Calculated properties

Q: What does HSE06 on r2SCAN geometries give for an In atom (with a share of the trapped electrons; neighbours O at 2.16, 2.22, 2.23 and 2.34 Å; nearest metal Zn at 2.61 Å; 1.88 Å from the defect) at an O vacancy holding one H (charge -1; as H on metal; the missing O was bonded to 2 In and 1 Ga; nearest metals Zn at 1.5 Å, In at 1.9 Å, Zn at 2.1 Å, Zn at 2.6 Å and Ga at 3.0 Å) in a-InGaZnO4 (cooling rate 270 K/ps) (remark: such values missed their lab check, which had only other elements; a learned potential made the glass; metals trap two of the electrons, and in HSE06 such forms are almost never as stable as charge +1; includes a lasting rearrangement of the glass)?
A: The ¹¹⁵In NMR quadrupolar coupling parameter C_Q is -408 MHz and the η (EFG) is 0.48.

Q: What does r2SCAN molecular dynamics give for the Si recoil in silica (SiO2) (α-quartz structure, bonded to 4 O, 180-atom cell at 0 K, kicked along [-0.76 1 -0.24 0.7], 9° from pointing at a bonded neighbour, on a line that passes 0.2 Å from the O atom 1.6 Å ahead, one trajectory after a recoil of 29.7 eV)?
A: The distance of the primary knock-on atom (PKA) from its initial position at 3.94 fs is 0.52 Å, the distance of the primary knock-on atom (PKA) from its initial position at 5.61 fs is 0.66 Å, the distance of the primary knock-on atom (PKA) from its initial position at 7.4 fs is 0.74 Å, the distance of the primary knock-on atom (PKA) from its initial position at 11.41 fs is 0.82 Å, the distance of the primary knock-on atom (PKA) from its initial position at 16.92 fs is 0.86 Å and the distance of the primary knock-on atom (PKA) from its initial position at 24.98 fs is 0.85 Å.

Task: estimate the r2SCAN + spin-orbit coupling result for KAu4In6 (P-6m2) (r2SCAN structure).
Answer: ballistic-limit conductance per cross-sectional area, current crossing the (0001) plane 0.471 ×10¹⁵ S/m², ballistic-limit conductance per cross-sectional area, current crossing the (10-10) plane 0.340 ×10¹⁵ S/m², ballistic-limit conductance per cross-sectional area, current crossing the (11-20) plane 0.344 ×10¹⁵ S/m² and ballistic-limit conductance per cross-sectional area, current crossing the (10-11) plane 0.447 ×10¹⁵ S/m²

Q: What does HSE06 + Boltzmann transport with a constant mean free path give for CsCu4S3 (P4/mmm, tetragonal) (r2SCAN structure) (remark: the same calculation in r2SCAN missed its lab check; so anisotropic that a polycrystal's value can lie far from the mean; numerically unsure, as it hardly conducts in one direction)?
A: The single-band carrier concentration at 295 K from the absolute value of the mean R_H is 1.18 ×10²² cm⁻³.

Q: What does scalar-relativistic MP2 give for a neutral Si atom interacting with a neutral Ag atom in vacuum (lowest electronic state found, spin-unrestricted) (remark: unlike r2SCAN's)?
A: The number of excess majority-spin electrons at a distance of 1.4 Å is 1 and the number of excess majority-spin electrons at a distance of 1.5 Å is 1.

Q: What does ωB97M-V/SMD//B3LYP-D4 give for the cleavage of the Si–N bond in the silicon nitride model cluster SiF3-NHSiH3 by aqueous HF2⁻ in the presence of NH4⁺ (3 further explicit waters, etchant at 1 mol/L, its parts already together, associative path) (remark: this method missed its lab check; the vibrations don't confirm a saddle)?
A: The Gibbs free energy change at 25 °C from the separated reactants to transition state 1 (Si-F bond-forming step) is 29.9 kJ mol⁻¹.

Q: What does B2GP-PLYP-D3(BJ)//ωB97X-D3(BJ) give for the gas-phase ion-pair formation e⁻ + PH2Me → PH2⁻ + CH3⁺ + e⁻ (remark: not checked against measurements)?
A: The thermochemical onset at 0 K is 11.59 eV.

Q: What does ωB97X-D3(BJ) give for the reactant complex of the gas-phase reaction Ru(C2H5)Cp(CO)2 + Si(OH)(NH2)3 → Ru(OSi(NH2)3)(C2H5)(CO)2 + CpH (singlet; second reactant: a molecular model of a silanol on nitride; surface modeled: silicon nitride)?
A: The distance between the Ru and C atoms whose bond is broken in the reaction is 2.25 Å, the Mayer bond order of the Ru–C bond broken in the reaction is 1.90, the distance between the H and O atoms whose bond is broken in the reaction is 0.97 Å, the Mayer bond order of the H–O bond broken in the reaction is 0.89, the r_Ru–O (bond formed during the reaction) is 3.63 Å and the Ru-O Mayer bond order (bond formed by the reaction) is 0.00.

Q: What does DFT (r2SCAN) give for an O vacancy with added 2 H near the interface of amorphous HfO2 on amorphous InGaZnO4 (5.7 Å into the amorphous HfO2 from interface 1) (remark: one site in one model; shallow levels aren't counted; the passivant doesn't stay bonded at the defect; includes a wider rearrangement of the stack)?
A: The charge state stable throughout the band gap of amorphous InGaZnO4 is 4 e.

Q: What does PBEsol on rescaled r2SCAN geometries give for a self-supporting film (orientation (110), thickness 1.05 nm) of ruthenium aluminide (RuAl) (Pm-3m, cubic) (5 atomic layers, with 7.9 Cl atoms/nm² adsorbed in an ordered layer on the top face) (remark: functionals differ widely on its moments)?
A: The largest local magnetic moment on any atom is 0.00 μ_B.

Q: What does rev-vdW-DF2 give for the reaction SiF3CH3* → CH3* + SiF3* on Si-terminated tetragonal WSi2(112)?
A: The C-Si bond length in the transition state (breaking bond) is 2.23 Å, the absolute value of the transition-state imaginary frequency, frozen slab is 388 cm^-1, the net Bader charge of the adsorbate at the transition state is -0.32 e and the zero-point vibrational energy correction to the forward reaction barrier is -0.05 eV.

Q: What does DFT (PBEsol) give for Y on Hf's site in a stack of orthorhombic Hf0.5Zr0.5O2 between TiN(111) electrodes with 5.6 more O per nm² (2.9 Å from the electrode's outer plane at interface 1, at a site bonded to 7 O, 6.3×10¹³ per cm²) (remark: one site in one model)?
A: The defect-induced gain in Bader electrons of the electrode is -0.34 and the yttrium Bader charge is 2.07 e.

Q: What does DD-PBE0 on HSE06 geometries give for a Zr interstitial in silicon-I (charge +2, spin 1, about C3v symmetry, nucleus: Si with 4 Si at 2.33 to 2.36 Å, 4.85 Å from the atom with the most spin, mean of 3 alike)?
A: The site spin magnetisation (Voronoi-cell integration) is 0.014 electrons.

Q: What does r2SCAN+rVV10 give for monoclinic P21/c HfO2 co-doped with Y (12.5%) and Ta (12.5%) on the cation sublattice (stress-free, one quasi-random Hf24Y4Ta4O64 cell)?
A: The mean Bader charge on Y atoms is 2.23 e, the mean Bader charge on Hf atoms is 2.72 e, the mean Bader charge on Ta atoms is 3.03 e and the mean Bader charge on O atoms is -1.35 e.

Q: What does PBEsol on r2SCAN geometries give for Al on Zr's site (3.4 Å into the monoclinic ZrO2(010) from the electrode's outer plane; nearest its centre are Al at 0.0 Å, O at 1.7 Å and O at 1.8 Å) in a stack of monoclinic ZrO2(010) between TiN(001) electrodes with 5.5 more O per nm² (remark: atoms' shifts narrowly missed their lab check; one small model of the interface; includes a wider rearrangement of the stack; atoms move off their sites)?
A: The defect-induced initial-state ΔE_B(O 1s) for one atom at a distance of 1.7 Å from the defect center is -0.11 eV, the initial-state ΔBE(O 1s) due to the defect (single atom, 3rd highest ΔBE of 3 site types 1.8 Å from defect center) is -0.17 eV, the initial-state ΔBE(O 1s) due to the defect (single atom, 2nd highest ΔBE of 3 site types 1.8 Å from defect center) is -0.03 eV, the initial-state O 1s core-electron binding energy shift (ΔCEBE) induced by the defect on one atom lying 1.8 Å from its centre, the highest in value of 3 classes at that radius is 0.31 eV, the defect-induced initial-state ΔE_B(O 1s) for one atom at a distance of 2.1 Å from the defect center is -0.35 eV and the defect-induced initial-state ΔE_B(Zr 3d) for one atom at a distance of 3.0 Å from the defect center is -0.07 eV.

Q: What does scalar-relativistic PBE0 give for a neutral Sr atom interacting with a neutral I atom in vacuum (lowest electronic state found, classical scattering by the repulsive part of the potential, by centre-of-mass energy) (remark: not checked against measurements)?
A: The momentum transfer cross-section σ_mt at a collision energy of 100 eV is 5.95 Å², the momentum transfer cross-section σ_mt at a collision energy of 300 eV is 3.55 Å², the momentum transfer cross-section σ_mt at a collision energy of 1000 eV is 1.89 Å² and the momentum transfer cross-section σ_mt at a collision energy of 3000 eV is 0.998 Å².

Q: What does r2SCAN+rVV10 give for the reaction Al(CH3)* + F* + Al(CH3)3(g) → Al(CH3)2* + AlF(CH3)2(g) at a top Al atom (originally bonded to 3 O and 3 F) on fluorinated α-Al2O3(0001), θ(F) = 15.3 nm⁻² (1.37 nm² cell) (remark: not checked against measurements)?
A: The ligand uptake energy (negative = exothermic) is 1.13 eV.

Q: What does r2SCAN+rVV10 give for the ligand transfer O* + COF2 → O-COF* + F*, which hands F to a top Hf atom (originally bonded to 5 O) on clean amorphous HfO2 surface (1.19 nm² cell) (remark: one patch of a glass that a learned potential made)?
A: The ΔE_ZPE for the barrier measured from the adsorbed state is -0.01 eV, the change in zero-point energy from the separated reactants to the transition state is 0.06 eV, the ZPE contribution to the adsorption energy of the unreacted adsorbed state is 0.07 eV and the ΔE_ZPE for the reaction, from isolated reactants to product is 0.06 eV.

Task: estimate the DD-r2SCAN result for the N–F complex (N_O–F_O) in β-gallium oxide (in its lowest form at each charge) (remark: its two charges lie on unlike sites or axes; not checked against measurements).
Answer: ε(+1/0) − E_v 2.69 eV, dε(+1/0)/dP, referenced to the VBM 5 meV/GPa and rate of change with pressure of E_C − E_T for the (+1/0) level 40 meV/GPa

Q: What does HSE06-D3(BJ)//r2SCAN+rVV10 give for the reaction SiH2* → Si* + H2(g) (elimination from an adsorbed fragment; the group's H leaves with one of its own H atoms) bridging neighbouring atoms of two dimers in one row (Ge and Ge) on otherwise clean Si(001)-2×1, with its top layer of Ge (2.36 nm² cell) (remark: not checked against measurements; the reference surface relaxed to a lower form)?
A: The activation barrier is 1.99 eV and the energy barrier of the reverse surface reaction, from adsorbed products is 0.92 eV.

Q: What does ωB97M-V/C-PCM//B3LYP-D4 give for the aqueous cleavage of the Si-O bond of Si(SiH3)3-OH (a cluster model of silicon) by HF2⁻ (3 further explicit waters, etchant at 1 mol/L, associative path) (remark: this method missed its lab check)?
A: The ΔG_RC relative to isolated reactants (T = 25 °C) is 23.4 kJ mol⁻¹, the free energy of TS1 with respect to the isolated reactants at 25 °C (Si–F formation with 2 H transfers) is 53.7 kJ mol⁻¹, the G(adduct intermediate) − G(separated reactants) at 25 °C is 36.5 kJ mol⁻¹ and the G_rel of the product complex (25 °C, reference: infinitely separated reactants) is 6.0 kJ mol⁻¹.

Q: What does r2SCAN-D4//ωB97X-D3(BJ) give for gaseous Si(NMe2)3(OiPr) (name: tris(dimethylamino)(isopropoxy)silane) (remark: not checked against measurements)?
A: The vertical ionisation energy (VIE) is 7.04 eV and the adiabatic ionization energy is 6.70 eV.

Task: estimate the ωB97M-V with measured sublimation enthalpies result for the reaction Rh(C2H4)2(acac)(g) + 9/4 HCHO(g) → Rh(s) + 7/2 C2H4(g) + 17/4 CO(g) + 11/4 H2(g) (acac: acetylacetonate) (remark: this method missed its lab check).
Answer: 298 K reaction enthalpy 2.06 eV

Task: estimate the rev-vdW-DF2 result for GeF4 as a crystalline solid (molecular crystal, space group I-43m, 1 formula unit per primitive cell) (remark: this method missed its lab check on differences between like compounds; melting and decomposition are ignored; this functional's sublimation energies depend on the pseudopotentials).
Answer: log10 of the vapor pressure in Pa at -175 °C -4.5, log10 of the vapor pressure in Pa at -125 °C 1.5, log10 of the vapor pressure in Pa at -75 °C 4.5, log10 of the vapor pressure in Pa at 25 °C 7.3 and T_subl at p_sat = 1 Torr 156 K